First-principles data

AuAg4In in Pm by N12 → density of states N(E) averaged over approximately E_F ± 0.4 eV 0.275 states/eV per atom
Ti4BC3 in Cm by GGA-PBEsol → density of states N(E) averaged over approximately E_F ± 0.4 eV 0.328 states/eV per atom, frequency of the highest optical mode at Γ in the computed cell 687.8 cm⁻¹
Nb3CN2 in #46 by GGA-PBEsol → density of states N(E) averaged over approximately E_F ± 0.4 eV 0.284 states/eV per atom, Voigt–Reuss–Hill shear modulus 161.9 GPa, Hill Young's modulus E_H 409.7 GPa, VRH Poisson's ratio 0.265, longitudinal acoustic velocity (polycrystalline average) 8.121 km/s, polycrystalline transverse sound velocity 4.591 km/s
FeCo5 in #189 by HSE (remark: doubtful: the cell isn't fully relaxed) → density of states N(E) averaged over approximately E_F ± 0.4 eV 0.333 states/eV per atom, spin polarisation near the Fermi level -31.09 %, largest atomic spin magnetic moment 3.258 Bohr magnetons, enthalpy of mixing ΔH_mix with respect to pure P63/mmc cobalt and P63/mmc iron -405.1 meV/atom
W2RuCuAl8 in #149 by WC → density of states N(E) averaged over approximately E_F ± 0.4 eV 0.611 states/eV per atom
Ti4Nb7Mo in #139 by HSE → density of states N(E) averaged over approximately E_F ± 0.4 eV 1.266 states/eV per atom
Nb2Au3 in #69 by HISS → density of states N(E) averaged over approximately E_F ± 0.4 eV 0.526 states/eV per atom
BaNi2Pb2O7 in #139 by MS0 (remark: not the ground state) → density of states N(E) averaged over approximately E_F ± 0.4 eV 0.239 states/eV per atom, spin polarisation near the Fermi level 7.32 %, largest atomic spin magnetic moment 0.565 Bohr magnetons
TiMoCN in #174, constrained to the ZrMoCN lattice by optB88-vdW → density of states N(E) averaged over approximately E_F ± 0.4 eV 0.487 states/eV per atom
Pt3Au6ZnHg2 in #35, (100) plane strained biaxially by +2%, remaining dimensions unchanged by r²SCAN → density of states N(E) averaged over approximately E_F ± 0.4 eV 0.308 states/eV per atom, elastic strain energy 11.08 meV/atom, average in-plane stress (tensile positive) 4.882 GPa
RhPt2Al3 in P4/mmm by vdW-DF3-opt1 → density of states N(E) averaged over approximately E_F ± 0.4 eV 0.400 states/eV per atom
HfZr2As4 in #122 by mBEEF → density of states N(E) averaged over approximately E_F ± 0.4 eV 0.205 states/eV per atom, excess enthalpy over a mechanical mixture of I-43d Hf3As4 and I-43d Zr3As4 -0.596 meV/atom
Ni4Sn5Ge3 in #215, [001] axis strained uniaxially by +0.8% by r²SCAN (remark: doubtful) → density of states N(E) averaged over approximately E_F ± 0.4 eV 0.342 states/eV per atom
Y5ScN4 in #12 by r²SCAN → density of states N(E) averaged over approximately E_F ± 0.4 eV 0.366 states/eV per atom, frequency of the highest optical mode at Γ in the computed cell 512.9 cm⁻¹, excess enthalpy over a mechanical mixture of P-3m1 Sc3N2 and P-3m1 Y3N2 42.12 meV/atom
ZrTi2Nb6 in #69 by WC → density of states N(E) averaged over approximately E_F ± 0.4 eV 1.538 states/eV per atom
C15 TaV2 by TPSS → density of states N(E) averaged over approximately E_F ± 0.4 eV 1.363 states/eV per atom
CoPdPt2Ni4Ge2Si2 in #107 by HSEsol → density of states N(E) averaged over approximately E_F ± 0.4 eV 0.201 states/eV per atom, excess enthalpy over a mechanical mixture of P4mm PdPtNi2GeSi and P4mm CoPtNi2GeSi -10.53 meV/atom
TaNb2Mo2Rh in #107, under an applied pressure of 12 GPa by optB88-vdW → density of states N(E) averaged over approximately E_F ± 0.4 eV 0.675 states/eV per atom
hcp Ag in P63/mmc by HSE → density of states N(E) averaged over approximately E_F ± 0.4 eV 0.241 states/eV per atom, frequency of the highest optical mode at Γ in the computed cell 151.0 cm⁻¹
Mn2GeSiAs4 in #82 by r²SCAN (remark: not the ground state) → density of states N(E) averaged over approximately E_F ± 0.4 eV 0.115 states/eV per atom, spin polarisation near the Fermi level 7.62 %, largest atomic spin magnetic moment 4.398 Bohr magnetons
MnPSe4 in #2 by r²SCAN+SOC → density of states N(E) averaged over approximately E_F ± 0.4 eV 0.279 states/eV per atom, largest atomic spin magnetic moment 3.015 Bohr magnetons, maximum absolute local orbital moment 0.024 Bohr magnetons
Ir2ZnGa in #139 by HSE → density of states N(E) averaged over approximately E_F ± 0.4 eV 0.194 states/eV per atom
ZrTi3N2 in #74, under an applied pressure of 2 GPa by r²SCAN+D3(BJ) → density of states N(E) averaged over approximately E_F ± 0.4 eV 0.476 states/eV per atom
Mo3SnS7Te in #156 by HISS → density of states N(E) averaged over approximately E_F ± 0.4 eV 0.053 states/eV per atom
PrMn2Ge2 in #139 by HSE (remark: doubtful) → density of states N(E) averaged over approximately E_F ± 0.4 eV 0.307 states/eV per atom
In3V2NiSe6 in P-62m by r²SCAN+SOC → density of states N(E) averaged over approximately E_F ± 0.4 eV 0.476 states/eV per atom, largest atomic spin magnetic moment 1.389 Bohr magnetons, maximum absolute local orbital moment 0.017 Bohr magnetons
Lu4Pd3PtP4 in #42 by r²SCAN → density of states N(E) averaged over approximately E_F ± 0.4 eV 0.338 states/eV per atom, frequency of the highest optical mode at Γ in the computed cell 375.2 cm⁻¹, excess enthalpy over a mechanical mixture of P-6m2 LuPtP and P-6m2 LuPdP 0.498 meV/atom
Cd7STe6 in R-3m by MGGAC (remark: doubtful) → density of states N(E) averaged over approximately E_F ± 0.4 eV 0.251 states/eV per atom
In4NAs3 in #25 by GAM → density of states N(E) averaged over approximately E_F ± 0.4 eV 0.080 states/eV per atom
SnGe4 in #12 by SCAN → density of states N(E) averaged over approximately E_F ± 0.4 eV 0.051 states/eV per atom
NbW2Mo9 in #71 by MN15-L → density of states N(E) averaged over approximately E_F ± 0.4 eV 0.579 states/eV per atom
Pt3S8 in R-3 by M11-L → density of states N(E) averaged over approximately E_F ± 0.4 eV 0.454 states/eV per atom